[OFR2] CuZn2 in P4/nmm, tetragonal: calculated electronic band gap = 0.00 eV
[optB86b-vdW] Cd4SSe2Te in Pmm2, orthorhombic (remark: doubtful: it includes the strain energy of another functional's geometry): ΔHf = -0.53 eV per atom
[PET-MAD-S 1.6 (machine-learned potential)] orthorhombic copper germanium selenide in Imm2, orthorhombic (remark: without LO-TO splitting): highest phonon wavenumber at q = 0 (without LO–TO splitting) = 262 cm-1
[r2SCAN] LiCsH4N2 in Pm, monoclinic: wavenumber of the lowest-lying optical phonon at the Brillouin zone centre (negative if imaginary) = -487.3 cm-1, average electronic part of the relative permittivity = 2.652, static refractive index n(0) averaged over directions = 1.628
[r2SCAN] KRb3Ag4Se4 in I4mm, +5.4% shear strain between [001] and [110]: energy relative to the unstrained structure = 2.460 meV/atom, τ = 0.523 GPa
[r2SCAN+D3(BJ)] MoSnS4 in R3m, rhombohedral: atomic volume = 20.1 Å3/atom
[PBEsol] Mo2HfN in Cmmm, orthorhombic, in the unit cell of HfTi2N: calculated electronic band gap = 0.00 eV
[PET-MAD-S 1.6 (machine-learned potential)] CoLaPoO6 in P312, trigonal: wavenumber of the lowest-lying optical phonon at the Brillouin zone centre (negative if imaginary) = 99.35 cm-1
[EAM (force field)] MoTa2 in P4/nmm, tetragonal: polycrystalline shear modulus in the Voigt-Reuss-Hill approximation = 80.61 GPa, polycrystalline Young's modulus (Hill) = 214.6 GPa, elastic stiffness constant C11 = 286.9 GPa, elastic stiffness constant C12 = 169.2 GPa, elastic stiffness constant C13 = 169.8 GPa, elastic stiffness constant C33 = 317.9 GPa
[r2SCAN+D3(BJ)] Au4Se4Br3Cl in P1: atomic volume = 27.2 Å3/atom
[TPSSh] PbRb2O3 in Cmc21, orthorhombic: calculated electronic band gap = 2.42 eV
[HISS] Cs2GeCl5Br in I4mm, tetragonal, -0.8% uniaxial deformation along [110]: calculated Eg^dir = 3.858 eV, energy relative to the unstrained structure = 0.072 meV/atom, uniaxial normal stress (compression negative) = -0.089 GPa
[EAM (force field)] AgPd8 in I4/mmm, tetragonal: bulk modulus B0 = 183 GPa
[HISS] Mo7Ti in P4/mmm, tetragonal, ε_biax = -3% in the (001) plane, all other strains zero (remark: doubtful: the k-mesh, or the interpolation on it, may be too coarse): density of states N(E) averaged over approximately EF ± 0.2 eV = 0.407 states/eV per atom
[PBEsol] In3AlAs2Sb2 in Cmm2, +0.5% uniaxial strain along [010]: wavenumber of the lowest-lying optical phonon at the Brillouin zone centre (negative if imaginary) = 40.66 cm-1
[LDA] Mn3Ge in I4/mmm, tetragonal, +0.5% (100) biaxial strain (remark: not the ground state): density of states N(E) averaged over approximately EF ± 0.2 eV = 1.105 states/eV per atom, mean Fermi speed = 2.133 10⁵ m/s, spin polarization near the Fermi level = 9.00 %, largest atomic spin magnetic moment = 1.479 μB; vs lab value: unstrained Mn3Ge (D0_22, I4/mmm): ordered moment 3.3 μB (for Mn, 298 K, composition Mn3.4Ge, site I, alternative solution)